Ca2Zn2In (#71) was studied in r²SCAN, where its unit-cell edge length a equals 4.549 Å, its unit-cell edge length b equals 5.647 Å, its c-axis lattice parameter equals 9.401 Å, its crystal density equals 4.479 g/cc and its average nearest-neighbor distance equals 2.839 Å. Within r2SCAN+rVV10, SnC2N2Te2 (#2) is found to have a softest optical mode frequency at q = 0 (negative if unstable) of 26.64 1/cm.